Computed values

Crystal, Symmetry, Theory, Result
C14H10O4S2, C2/c, r2SCAN+rVV10, Bader volume averaged over C sites 9.8 Å3; Bader volume averaged over H sites 5.3 Å3; Bader volume averaged over O sites 16.1 Å3; Bader volume averaged over S sites 25.1 Å3
Ag2BaSiTe2S2, C2, r2SCAN+rVV10, Bader volume averaged over Ag sites 21.9 Å3; Bader volume averaged over Ba sites 27.1 Å3; Bader volume averaged over Si sites 9.8 Å3; Bader volume averaged over Te sites 37.0 Å3; Bader volume averaged over S sites 29.4 Å3
SrCu2(BO3)2 (SCBO), I4/mcm, DFT (r2SCAN), Bader volume averaged over Sr sites 16.8 Å3; Bader volume averaged over Cu sites 12.4 Å3; Bader volume averaged over B sites 1.6 Å3; Bader volume averaged over O sites 15.1 Å3
C12H11IN2S, Cc, r2SCAN+rVV10, Bader volume averaged over C sites 10.6 Å3; Bader volume averaged over H sites 6.4 Å3; Bader volume averaged over N sites 11.0 Å3; Bader volume averaged over S sites 25.8 Å3; Bader volume averaged over I sites 55.3 Å3
OsSi2 (osmium disilicide), Cmce, DFT (r2SCAN), Bader volume averaged over Os sites 20.2 Å3; Bader volume averaged over Si sites 11.1 Å3
AlInSc3, Cmcm, DFT (r2SCAN), Bader volume averaged over Sc sites 15.4 Å3; Bader volume averaged over In sites 31.5 Å3; Bader volume averaged over Al sites 27.2 Å3
BaZrAs2, R-3m, r2SCAN+rVV10, Bader volume averaged over Ba sites 26.8 Å3; Bader volume averaged over Zr sites 15.1 Å3; Bader volume averaged over As sites 32.4 Å3
As4Se2S3, C2/c, r2SCAN+rVV10, Bader volume averaged over As sites 21.1 Å3; Bader volume averaged over Se sites 30.2 Å3; Bader volume averaged over S sites 28.5 Å3
Nb6C2N, P-3m1, DFT (r2SCAN), Bader volume averaged over Nb sites 15.3 Å3; Bader volume averaged over C sites 11.2 Å3; Bader volume averaged over N sites 10.3 Å3
VBi2Se4, C2/m, r2SCAN+rVV10, Bader volume averaged over Bi sites 24.4 Å3; Bader volume averaged over V sites 12.5 Å3; Bader volume averaged over Se sites 30.2 Å3
NiCuP2O7, P-1, r2SCAN+U, Bader volume averaged over Cu sites 10.2 Å3; Bader volume averaged over Ni sites 9.1 Å3; Bader volume averaged over P sites 2.7 Å3; Bader volume averaged over O sites 13.2 Å3
Ga7Rh12Ca5, R-3m, DFT (r2SCAN), Bader volume averaged over Ca sites 13.5 Å3; Bader volume averaged over Rh sites 20.8 Å3; Bader volume averaged over Ga sites 13.7 Å3
Ga3Pt2Mg2, C2/m, DFT (r2SCAN), Bader volume averaged over Mg sites 6.3 Å3; Bader volume averaged over Pt sites 28.3 Å3; Bader volume averaged over Ga sites 16.8 Å3
Li4ZrTiO6, C2, DFT (r2SCAN), Bader volume averaged over Li sites 3.1 Å3; Bader volume averaged over Zr sites 9.8 Å3; Bader volume averaged over Ti sites 6.7 Å3; Bader volume averaged over O sites 14.4 Å3
IrNiTa2, I4/mmm, DFT (r2SCAN), Bader volume averaged over Ta sites 13.5 Å3; Bader volume averaged over Ni sites 12.8 Å3; Bader volume averaged over Ir sites 20.1 Å3
Sr3In2Sn, Cmmm, DFT (r2SCAN), Bader volume averaged over Sr sites 21.7 Å3; Bader volume averaged over In sites 43.2 Å3; Bader volume averaged over Sn sites 48.4 Å3